{"formula": "tetragonal ditantalum silicide", "sg": "I4/mcm, no. 140", "case": "suspended (101)-oriented film, 0.78 nm in thickness,, 12 atomic layers, both faces Ta-terminated and cut 0.34 Å above the next Si layer", "xc": "DFT-r2SCAN", "relaxed interlayer spacing (layers 1 and 2 from the top, negative as they have swapped) [Å]": -0.079, "relaxed interlayer spacing (layers 2 and 3 from the top) [Å]": 0.591, "relaxed interlayer spacing (layers 3 and 4 from the top) [Å]": 1.152}
{"formula": "HCN adsorbed on the Rh(100) surface", "xc": "optB88-vdW//rev-vdW-DF2", "remark": "the same calculation in rev-vdW-DF2 missed its lab check", "adsorption energy (negative if bound) [eV]": -2.07, "formation energy (against CH4(g), NH3(g) and H2(g)) [eV]": 1.02}
{"formula": "Ga2O3 with an amorphous structure", "case": "O atom (bonded to 3 Ga; 3.78 Å from the defect) at an O vacancy holding one H (charge -1; as H on metal; the missing O was bonded to 3 Ga; nearest metals Ga at 1.5 Å, Ga at 1.7 Å, Ga at 2.0 Å, Ga at 3.1 Å and Ga at 3.3 Å)", "xc": "DFT-r2SCAN", "remark": "not checked against measurements; a learned potential made the glass; metals trap two of the electrons; without the cell's charged background, about 0.2 eV higher per unit of positive charge; with the core hole its sign may differ", "initial-state O 1s binding-energy shift (relative to its element's mean in the defect-free film) [eV]": 0.35, "initial-state O 1s binding-energy shift (relative to the same atom without the defect) [eV]": -0.07}
{"formula": "OH-terminated 4H-SiC(0001) (one OH per surface Si atom)", "case": "band of the O-H stretch of hydrogen-bonded OH bonded to Si (the highest in wavenumber of 3 such; 3 modes per cell) at the reacting site after the step O-H* + HfCl4 → O-HfCl3* + HCl, 1.0 nm² cell", "xc": "rev-vdW-DF2", "remark": "an idealized termination; the product may have lower forms", "mean length of the stretching bonds [Å]": 0.982}
{"formula": "bare wurtzite ZnO(10-10)", "case": "surface Zn atom (bonded to 3 O, and to N of the adsorbate; 0.1 Å above the adsorbate-free surface's top heavy atom; one of 2 alike) beside the adsorbed product of the step Sn(NMe2)4 → Sn(NMe2)3* + NMe2*, coverage 0.75 per nm²", "xc": "HSE06 ΔSCF on r²SCAN+rVV10 geometries", "remark": "its lab check passed, but had no case like this; the product may have lower forms", "core-level Zn 2p3/2 binding-energy shift (relative to the substrate's own line) [eV]": -0.08}
{"formula": "Al at the Σ7 (321)[-111] symmetric tilt grain boundary in fcc Ir", "case": "substituting on the most open Ir site, one solute atom per 0.83 nm²", "xc": "DFT-r2SCAN", "remark": "this method missed its lab check", "segregation energy from a substitutional site in bulk Ir (negative if bound) [eV]": -0.08}
{"formula": "hexagonal AlTi2N", "sg": "P63/mmc, no. 194", "case": "bound O–vacancy pair, with the vacancy on the N site,", "xc": "RPBE on rescaled r²SCAN geometries", "remark": "not checked against measurements", "log10 of the vacancies per host atom needed to trap half of the O (100 °C)": -30.8, "log10 of the vacancies per host atom needed to trap half of the O (400 °C)": -17.3, "log10 of the vacancies per host atom needed to trap half of the O (800 °C)": -11.1}
{"formula": "tetragonal tungsten silicide", "sg": "I4/mmm, no. 139", "case": "nitrogen interstitial migration, at the highest saddle for diffusion in three dimensions, N next to 3 Si", "xc": "DFT-r2SCAN", "Bader charge of N [e]": -2.08, "Bader volume of N [Å³]": 10.5}
{"formula": "a shorted capacitor of polar (Pca21) ZrO2 (001) between Zr-ended ZrB2(0001) electrodes", "case": "8 cation planes thick, AlB2-type ZrB2 strained to fit the film, abrupt single-domain model, polarization counted from cubic fluorite, at the interface that the polarization points toward", "xc": "r²SCAN+rVV10", "remark": "not checked against measurements; the film became distorted at an interface; the film reconstructed here", "distance from the film's outermost cations to the electrode's first plane [Å]": 2.89, "buckling of the electrode's first plane [Å]": 0.13, "Bader charge of the nearer half of the electrode [e/nm²]": 5.48, "mean Bader charge of the film's outermost O [e]": -1.41, "greatest height of the film's O beyond its outermost cations [Å]": 1.58}
{"formula": "amorphous oxide with a metal composition of In:Ga:Zn = 3:1:2", "case": "O atom (bonded to 1 In, 1 Ga and 1 Zn; to 2 In, 1 Ga and 1 Zn without the defect; 3.42 Å from the defect) at an O vacancy with one H 2.1 Å away (charge -1; as H on metal; the missing O was bonded to 3 In; the metals nearest to the vacant site are In at 1.8 Å, In at 2.1 Å, In at 2.5 Å, In at 3.7 Å and In at 3.7 Å)", "xc": "DFT-r2SCAN", "remark": "such values missed their lab check; a learned potential made the glass; the structure isn't a minimum in HSE06; it may ionize in a larger cell; metals trap two of the electrons, and in HSE06 such forms are almost never as stable as charge +1; the sign means little, as η is near 1", "quadrupole coupling C_Q of ¹⁷O [MHz]": -4.30, "field-gradient asymmetry η": 0.94}
{"formula": "zinc-blende SiGe", "case": "vanadium interstitial defect, an ordered alloy, charge 0, spin 1/2, about C3v symmetry, nucleus: Ge with 4 Si at 2.38 to 2.40 Å, 4.91 Å from the atom with the most spin", "xc": "r²SCAN on HSE06 geometries", "remark": "the ground state is unsure; the isotropic part lacks core polarization", "isotropic ⁷³Ge hyperfine coupling a [MHz]": -24.3, "axial ⁷³Ge hyperfine coupling b (A∥ = a + 2b) [MHz]": -1.84}
{"formula": "Sn_Ga with added F near the a-HfO2/a-InGaZnO4 interface", "case": "2.9 Å into the amorphous InGaZnO4 from interface 1", "xc": "DFT-HSE06", "remark": "one site in one model; its depth differs with its charge; not checked against measurements", "binding energy (positive if bound) relative to interstitial F 5.0 Å into the amorphous InGaZnO4 (Fermi level at the VBM of amorphous InGaZnO4) [eV]": 0.62, "binding energy (positive if bound) relative to interstitial F 5.0 Å into the amorphous InGaZnO4 (Fermi level at mid-gap of amorphous InGaZnO4) [eV]": 0.62, "binding energy (positive if bound) relative to interstitial F 5.0 Å into the amorphous InGaZnO4 (Fermi level at the CBM of amorphous InGaZnO4) [eV]": 0.62}
{"formula": "relaxed Si0.25Ge0.75(001) capped with SiO2", "case": "O atom (bonded to 2 Si at 1.61 to 1.63 Å with an angle of 136°; 3.4 Å from the defect's centre; 1.6 Å into the amorphous SiO2 from the interface) at a Ge dangling bond (backed by two Ge and one Si) (charge 0; spin moment 1 μB; 0.5 Å into the Si0.25Ge0.75 from the interface) in a stack", "xc": "r²SCAN ΔSCF on HSE06 geometries", "remark": "atoms' shifts narrowly missed their lab check; one small model of the interface; the alloy is an ordered stand-in; the mean of any spin-split line", "core-level O 1s binding-energy shift (relative to the mean line inside the amorphous SiO2 without the defect) [eV]": -0.85}
{"formula": "α-cristobalite SiO2(101) slab bearing 4.9 single silanols (≡Si-OH) per square nanometer of surface", "case": "band of the symmetric C-H stretch of CH3 bonded to O (2 modes per cell) at the reacting site after the step O-Hf(OMe)3* → O-HfH(OMe)2* + H2C=O (earlier: Hf(OMe)4 monomer binds at O-H and loses OMe as MeOH), 1.6 nm² cell", "xc": "rev-vdW-DF2", "remark": "the product may have lower forms", "mean length of the stretching bonds [Å]": 1.103}
{"formula": "pristine TiN(100) after an uptake of 11.2 O atoms nm⁻²", "case": "recoil ejection of O from the surface, kick along the outward normal to the O atom, which has 2 O-Ti bonds to the surface and is outermost, 0.71 nm² cell at 0 K", "xc": "r²SCAN molecular dynamics", "remark": "not checked against measurements", "outward kinetic energy left to the O once it has escaped (estimated after a recoil of 10.04 eV) [eV]": 0.25, "outward kinetic energy left to the O once it has escaped (estimated after a recoil of 12.35 eV) [eV]": 2.95}
{"formula": "trigonal divanadium nitride", "sg": "P-31m, no. 162", "case": "vacancy-mediated migration of magnesium, on V's site, paired with a vacancy of V", "xc": "RPBE on r²SCAN geometries", "remark": "not checked against measurements", "solute-vacancy binding energy (positive if they attract) [eV]": 0.24}